DFT results

ZrMo<sub>2</sub>O<sub>8</sub> in P-3m1, no. 164
functional: HSE06+D3
remark: doubtful: two programs disagree under rVV10
c: 6.068 Å